Simulation summary

According to DFT-HSE06, the complex formed by substitutional Mg on the Hf site and a Cu interstitial in monoclinic HfO$_{2}$ [No. 14] (charge 0, spin 1/2, about C1 symmetry, nucleus: Cu with 4 O at 1.90 to 1.95 Å, 1 Mg at 2.46 Å and 1 Hf at 2.65 Å, part of the defect and with the most spin) (remark: transition-metal guests' couplings missed their lab check; the orbital term is left out, and may be large) has a ⁶³Cu anisotropic hyperfine constant b (A∥ = a + 2b) of -265 MHz.